Relaxed structures from a DFT study of interstitial Ga near the interface of amorphous Al2O3 on amorphous InGa3Zn2O8

They can include metastable forms and reference structures, such as a clean host or a free molecule. Learned potentials proposed many of the starting structures, and made any amorphous part.

A periodic cell (Al104Ga61In20O316Zn40, charge +3), relaxed in HSE06:
541
Lattice="11 11 0 -11 11 0 0 0 25.3497" pbc="T T T"
Ga -2.653 3.888 0.207
O 7.831 9.337 0.205
O -3.138 9.367 0.211
Ga -2.631 14.91 0.215
In 2.556 3.881 0.318
O 0.286 9.897 0.282
O 0.289 20.876 0.282
In 2.531 14.88 0.4
Zn 7.298 11.223 0.571
Zn -7.386 11.662 0.62
O -5.386 7.189 0.696
O 5.613 7.175 0.737
Zn -3.513 11.292 0.655
Zn 3.61 11.678 0.67
Ga -1.42 9.108 0.916
Ga -5.461 16.223 0.944
Ga 5.563 16.229 0.93
Ga -1.438 20.049 0.903
Ga 3.399 7.302 1.002
Ga 3.457 18.3 0.951
O 3.673 5.439 1.113
O -2.117 5.484 1.126
O 3.707 16.44 1.113
O -2.062 16.469 1.138
In -0.086 6.181 1.181
O 1.483 7.694 1.203
O -5.202 14.19 1.182
O 5.848 14.176 1.206
In -0.032 17.163 1.22
O 1.524 18.675 1.153
O -1.998 2.879 1.62
Zn -0.05 2.887 1.638
O -8.005 13.304 1.603
O -2.015 13.847 1.61
O 0.364 0.999 1.688
O 0.359 11.992 1.735
O 3.011 13.304 1.675
Zn -0.061 13.878 1.658
O 3.294 10.133 1.767
O -7.717 10.19 1.798
Zn -9.515 9.593 1.864
Zn 1.451 9.699 1.889
O -2.007 10.54 2.144
O 8.988 10.429 2.153
O -4.696 11.389 2.195
O 6.315 11.357 2.232
O -1.122 7.796 2.313
O -1.115 18.757 2.324
O 0.575 4.542 2.431
O 0.747 15.481 2.354
Ga -4.89 13.137 2.606
Ga 6.145 13.108 2.634
Zn -2.722 6.483 2.71
O -7.072 7.827 2.72
O -4.983 5.524 2.765
O 3.892 7.798 2.764
O -5.031 16.503 2.789
Zn -2.703 17.406 2.756
O -3.772 8.058 3.048
Ga 10.346 11.255 3.005
O 7.242 7.986 3.124
Ga -0.706 11.405 3.128
Zn -2.339 3.81 3.217
Ga -5.388 7.308 3.26
Ga 5.596 7.29 3.276
Zn -2.269 14.689 3.282
Ga -8.069 13.003 3.365
Ga -7.155 9.946 3.496
Ga 3.857 9.915 3.48
In -3.699 10.048 3.472
In 7.314 9.992 3.488
Ga 2.88 13.036 3.457
O 0.379 9.851 3.598
O 0.437 20.778 3.59
O -6.307 13.561 3.846
Ga -0.326 8.124 3.943
O 4.727 13.539 3.859
Zn -6.238 15.609 3.94
Zn 4.792 15.58 3.873
O 0.981 17.729 3.913
O -3.703 13.484 3.972
O 7.393 13.472 3.964
Ga -0.287 19.043 3.96
Ga 1.218 4.872 4.108
O 0.913 6.768 4.145
Ga 1.297 15.833 4.083
O -0.897 1.609 4.245
O -8.205 11.41 4.197
O 2.876 11.388 4.162
O -2.3 5.344 4.294
O -0.962 12.863 4.287
O -2.27 16.257 4.306
Zn 2.832 18.154 4.257
O 1.852 3.018 4.436
Zn 2.825 7.171 4.369
O -5.571 9.836 4.394
O 5.432 9.785 4.401
O 1.824 13.989 4.576
O 3.067 5.219 4.711
O 3.154 16.242 4.668
O -7.988 8.923 5.012
O 2.97 8.968 5.045
O 8.566 10.649 5.037
O -2.353 10.707 4.951
O 5.094 7.24 5.12
O -5.777 7.254 5.118
Zn 1.593 10.367 5.125
Zn -9.393 10.235 5.179
Ga -2.656 12.547 5.222
Ga 8.407 12.518 5.224
Zn 0.54 1.986 5.333
Ga -5.454 13.488 5.549
O -1.092 8.041 5.591
Ga 5.538 13.477 5.568
O -5.063 15.301 5.632
O 5.922 15.289 5.594
O -0.887 19.045 5.672
O 0.592 15.722 5.85
O 0.543 4.668 5.944
Ga -6.311 8.876 5.942
Zn -0.263 13.943 5.882
Ga 4.637 8.886 5.969
In -3.23 5.107 6.129
O -4.314 12.188 6.144
O 6.747 12.262 6.205
In -3.134 16.007 6.211
Zn 4.896 5.922 6.441
Zn -0.152 6.51 6.41
Zn 4.829 16.907 6.378
O -2.138 2.879 6.504
In 2.544 3.941 6.529
O -2.204 13.881 6.513
In 2.497 14.861 6.512
Zn -0.165 17.363 6.64
In 9.147 9.546 6.744
In -1.851 9.643 6.72
O 0.562 10.298 6.712
O -6.915 13.483 6.716
O 4.105 13.454 6.738
O -10.324 10.347 6.815
O -6.428 10.461 6.981
O 4.621 10.472 7.008
O 0.963 2.46 7.149
Ga -0.602 3.737 7.224
O -3.876 9.197 7.235
O 7.14 9.177 7.293
O -1.567 5.412 7.377
Ga -4.661 10.842 7.402
Ga 6.395 10.844 7.38
O 1.376 7.099 7.454
O 1.002 13.485 7.457
O -1.755 16.753 7.473
O -4.574 6.026 7.597
O 1.362 18.123 7.6
O -6.721 8.051 7.738
O 3.714 16.096 7.72
O -4.622 17.053 7.673
O 3.706 5.138 7.756
O 4.264 8.077 7.782
Ga 0.882 8.774 7.818
Zn 1.5 11.605 7.788
Ga 0.924 19.821 7.932
Zn -9.626 11.733 7.996
O -2.118 11.281 8.134
O 8.873 11.264 8.106
O -0.882 8.765 8.43
Ga -6.542 12.943 8.426
Ga 4.483 12.914 8.44
In -2.928 13.261 8.498
Ga -7.097 9.791 8.63
In 8.076 13.204 8.55
O -0.839 19.957 8.587
Zn 2.932 6.747 8.695
Ga 3.908 9.806 8.668
O -4.859 12.206 8.7
O 6.16 12.155 8.749
Zn 2.961 17.708 8.708
In -4.803 7.848 8.767
In 6.225 7.844 8.82
O 2.072 9.56 8.909
O 3.182 11.747 8.882
O -7.832 11.758 8.883
Ga 5.483 15.826 8.91
O -1.015 3.264 9.016
Ga -5.492 15.862 8.956
O -3.797 4.017 9.078
O -8.86 9.473 9.11
O -3.826 15.031 9.082
Zn -2.285 5.275 9.249
Ga 0.404 13.777 9.222
Zn -2.163 16.195 9.256
O -1.31 14.26 9.546
O -5.476 9.734 9.598
O -6.46 14.312 9.649
O 4.54 14.297 9.645
O 5.493 9.685 9.683
O 0.277 11.905 9.717
O 0.316 0.82 9.781
O 1.685 4.06 9.807
Ga 9.651 10.908 9.786
O -6.091 6.299 9.901
O -3.181 7.202 9.899
Ga -1.496 7.945 9.936
Ga -1.409 11.034 9.856
O 1.654 14.969 9.86
O 4.904 6.321 9.976
O -3.144 18.259 9.979
Ga -1.449 18.93 10.001
Ga 0.436 2.697 10.108
O -0.903 6.266 10.323
O -0.776 17.285 10.348
Zn 1.96 11.082 10.368
Zn -8.755 11.072 10.523
O 8.317 12.122 10.541
O 2.156 6.978 10.621
Zn -4.734 11.332 10.559
Zn 6.244 11.253 10.59
O -2.786 12.094 10.587
Ga 3.145 3.437 10.811
Ga 3.125 14.325 10.827
O 2.351 17.873 10.781
O -1.251 9.508 10.976
In 0.775 5.491 11.143
O -1.26 20.504 11.068
In 0.819 16.399 11.247
O 3.006 9.83 11.344
O -8.853 12.917 11.342
O -7.792 9.761 11.501
O 2.464 12.748 11.53
O -0.144 3.487 11.705
In -1.823 13.67 11.69
Ga 4.281 17.393 11.688
Zn -3.265 6.296 11.764
Ga 4.448 6.424 11.768
Zn -3.184 17.344 11.786
In -1.959 2.508 11.923
Ga 2.209 8.33 11.91
O 3.57 15.641 12.043
Ga 2.249 19.319 12.006
O 3.581 4.714 12.056
O -5.709 12.041 12.079
O 5.324 12.029 12.102
O 0.014 14.572 12.093
O -2.85 4.439 12.186
O -2.793 15.501 12.154
O -5.029 6.917 12.342
O 6.072 6.985 12.418
Zn 3.667 11.165 12.57
Ga -1.19 9.109 12.834
O -0.718 12.08 12.797
Ga 1.065 12.547 12.797
O -0.653 1.069 12.938
Ga 1.174 1.397 12.889
O -2.633 7.932 12.908
O 0.577 8.289 12.927
Ga -1.148 20.102 12.913
O 3.485 7.493 12.99
Zn -6.798 10.575 12.954
O -2.5 18.85 13.014
O 0.642 19.343 13.02
O 3.506 18.473 13.094
O 0.565 5.592 13.224
O 0.714 16.662 13.334
Ga -4.826 12.931 13.378
Ga -4.399 8.211 13.511
O -8.851 11.015 13.542
O 1.944 11.046 13.515
Ga 6.151 12.833 13.49
Ga 6.747 8.274 13.589
O -2.977 13.137 13.604
O 7.999 13.053 13.714
O 5.985 14.646 13.747
O -4.996 14.724 13.674
Zn 4.14 4.183 13.785
O -4.86 10.007 13.756
O 6.588 10.069 13.83
Al -3.158 15.122 13.841
Zn 4.119 15.167 13.793
Al -3.223 4.111 13.883
Al 0.175 15.08 13.879
O 1.329 2.802 13.985
Al 0.166 4.105 14.029
O 1.38 13.787 14.049
Al 0.681 7.035 14.212
Al 0.736 18.078 14.32
O -1.32 10.028 14.414
O 9.726 10.01 14.505
O -1.497 3.98 14.599
Ga -1.568 11.973 14.554
O -1.459 15.048 14.598
Ga 9.472 11.902 14.681
O -3.51 5.63 14.806
Al 3.741 7.525 14.839
O -3.496 16.626 14.81
Al -7.244 7.494 14.917
O 4.212 5.732 15.038
O -5.206 7.607 15.129
O 5.786 7.631 15.119
O -7.535 9.332 15.123
O 3.397 9.323 15.098
O -5.525 12.393 15.083
O 4.211 16.702 15.071
O 2.075 6.803 15.202
Al -8.921 10.477 15.202
Al 2.026 10.482 15.158
O 5.513 12.35 15.188
O -0.69 7.27 15.26
Al -4.608 10.867 15.307
O 2.102 17.827 15.346
Al 6.493 10.842 15.381
O -0.646 18.287 15.354
O 3.296 3.456 15.499
O 3.315 14.435 15.531
Al -5.11 16.815 15.647
Al -5.12 5.794 15.674
Al -2.207 17.497 15.742
Al 1.52 2.547 15.811
O 0.849 4.339 15.78
Al -2.238 6.504 15.764
O -2.992 11.384 15.838
Al 1.506 13.516 15.823
O -0.423 1.932 15.918
Al 2.562 5.169 15.851
Al -1.017 8.993 15.905
O -0.461 12.911 15.853
O 0.843 15.298 15.86
Al 2.541 16.128 15.882
O 0.69 9.65 16.027
O 8.087 11.369 15.975
O -8.68 11.993 16.048
Al -1.008 19.983 16.011
O 0.737 20.651 16.045
O -2.687 8.235 16.11
O 2.318 11.959 16.056
O -2.698 19.212 16.124
Al -6.196 13.724 16.168
Al 4.806 13.711 16.211
Al -1.215 3.536 16.425
Al -1.159 14.566 16.38
O -5.212 9.802 16.544
O -5.155 15.14 16.481
O 5.85 15.137 16.523
O 5.765 9.791 16.56
Al -4.342 8.229 16.765
Al 6.639 8.217 16.773
Al -6.868 9.355 16.807
Al 4.095 9.358 16.752
O -1.97 5.174 16.93
O -2.857 13.872 16.943
O -1.966 16.184 16.94
O -6.919 7.637 17.015
O 4.047 7.638 16.982
O 8.128 13.867 16.994
O -4.237 6.384 17.194
O -4.277 17.38 17.2
Al -3.637 4.428 17.403
Al -2.972 12.2 17.437
Al -3.631 15.423 17.366
Al 8.02 12.209 17.535
O 2.618 5.316 17.593
O -8.059 10.227 17.619
O 2.929 10.197 17.642
O 2.642 16.288 17.623
O -6.612 12.961 17.657
O 4.37 12.954 17.698
O 1.626 2.619 17.753
Al 1.18 9.623 17.771
O 1.614 13.574 17.766
Al 1.207 20.636 17.781
Al 2.748 12.025 17.925
Al -8.239 12.058 17.914
O -0.719 9.12 18.12
O -0.731 20.137 18.083
O -0.601 3.49 18.198
Al 2.921 6.98 18.158
O 1.469 7.961 18.242
O -0.599 14.479 18.188
Al 2.911 17.961 18.153
O 1.475 18.973 18.249
O -4.382 11.615 18.322
Al 1.285 4.355 18.387
O 6.597 11.61 18.365
O -1.552 11.818 18.427
Al 1.269 15.333 18.361
Al 0.013 1.825 18.523
O -4.068 8.534 18.491
O 6.925 8.533 18.501
O 9.453 11.84 18.494
Al 0.002 12.813 18.527
O 0.204 5.738 18.608
O -10.012 11.243 18.563
O 0.974 11.221 18.578
O 0.211 16.737 18.59
Al -1.449 16.069 18.947
Al -1.446 5.07 18.98
Al -3.661 6.839 18.965
Al -0.165 7.449 18.976
Al -3.663 17.831 18.951
Al -0.164 18.438 18.962
O -3.399 4.788 19.111
O -1.917 6.868 19.093
O -3.406 15.788 19.086
O -1.915 17.875 19.078
Al 5.202 12.546 19.239
Al -5.768 12.556 19.201
Al -1.439 10.275 19.328
Al 9.55 10.266 19.337
Al 6.453 10.048 19.437
Al -4.535 10.058 19.417
O -6.219 9.363 19.585
O 4.781 9.357 19.632
O -7.515 11.949 19.654
O 3.462 11.926 19.686
O 3.557 6.791 19.769
O 3.546 17.791 19.768
O 1.99 4.258 20.082
O -4.959 6.439 20.106
O 6.056 6.442 20.119
O -4.939 13.903 20.128
O 6.046 13.906 20.142
O 1.973 15.248 20.076
O 0.578 1.92 20.231
O -2.928 10.124 20.207
O 8.065 10.114 20.224
O 0.559 12.909 20.238
Al -9.919 11.169 20.46
Al 1.08 11.163 20.47
Al -4.758 15.693 20.524
Al 6.22 15.696 20.541
Al -6.018 7.847 20.596
Al 4.993 7.84 20.624
O 2.175 9.738 20.599
O -8.812 9.754 20.57
Al -7.133 10.475 20.65
O -5.203 11.455 20.61
O -1.121 4.698 20.694
O 0.27 7.492 20.694
Al 3.848 10.457 20.682
O 5.789 11.458 20.651
O -1.123 15.71 20.669
O 0.272 18.5 20.678
Al 3.045 5.506 20.839
O -0.468 10.342 20.766
Al 3.033 16.495 20.828
O -0.456 21.327 20.753
Al 1.409 3.035 21.247
Al 1.394 14.031 21.244
O 4.469 4.597 21.389
O 4.454 15.592 21.405
Al 1.806 8.153 21.539
O -4.663 8.661 21.509
Al -4.312 12.799 21.464
Al 6.664 12.812 21.485
Al 0.137 16.827 21.529
Al 1.815 19.155 21.516
Al 0.141 5.824 21.551
O 6.335 8.653 21.553
O 1.897 6.259 21.936
O -7.317 8.217 21.855
O 3.678 8.199 21.879
Al -3.283 9.597 21.862
Al 7.717 9.586 21.882
O 1.891 17.261 21.922
O -3.731 4.875 22.033
O 8.338 13.344 21.972
O -2.642 13.351 21.955
O -3.722 15.868 22.028
Al -2.053 4.205 22.145
Al -2.032 15.213 22.136
O -8.216 13.436 22.24
O -9.906 11.414 22.253
O 1.092 11.416 22.268
O 2.767 13.448 22.257
O 0.531 3.993 22.396
O 0.503 14.986 22.388
O -6.992 10.93 22.459
O 3.99 10.928 22.49
Al -0.283 10.187 22.581
Al -6.756 14.356 22.623
Al -0.277 21.176 22.57
O -1.812 9.062 22.701
Al 4.22 14.368 22.663
O -1.803 20.052 22.701
O -1.121 6.026 22.788
O -3.785 11.12 22.819
O -5.273 13.423 22.826
O -1.125 17.021 22.77
O 7.211 11.096 22.858
O 5.705 13.424 22.852
O 0.901 8.837 23.043
Al -8.427 11.808 23.015
Al 2.561 11.824 23.039
O 0.91 19.833 23.024
Al -4.354 5.776 23.43
O -5.915 6.42 23.412
O 5.09 6.41 23.445
Al -4.35 16.756 23.429
Al -1.673 7.482 23.529
Al -6.709 7.937 23.456
Al 4.266 7.91 23.486
Al -5.517 10.822 23.476
Al 5.468 10.792 23.485
Al -2.444 12.389 23.453
Al 8.546 12.366 23.463
Al -1.674 18.467 23.528
O -1.673 3.75 23.935
O -0.96 11.48 23.874
O 10.045 11.47 23.86
O -1.668 14.745 23.935
O -3.346 7.122 24.008
O -3.345 18.104 24.008
Al 0.086 3.96 24.057
O 5.449 9.135 24.124
O -5.52 9.158 24.098
Al 0.094 14.965 24.06
O 4.117 14.439 24.428
O -6.861 14.473 24.38
O -8.026 8.044 24.627
O 2.945 8.012 24.654
O -8.833 11.529 24.667
O 2.17 11.555 24.699
Al -5.208 13.593 24.745
O -4.317 4.579 24.803
Al 1.12 8.396 24.785
Al 5.785 13.587 24.763
O -4.301 15.578 24.814
Al 1.129 19.383 24.76
O -5.784 11.849 24.889
O 5.257 11.811 24.932
O -3.401 12.919 24.857
O 7.6 12.923 24.863
O 0.96 5.133 25.025
O -0.67 7.715 24.981
Al -4.349 8.198 25.032
Al 6.629 8.157 25.032
O 0.979 16.144 25.007
O -0.667 18.7 24.977
O 0.594 2.591 25.051
O 0.581 13.597 25.07
Al 0.459 0.734 25.194
Al 0.454 11.754 25.219
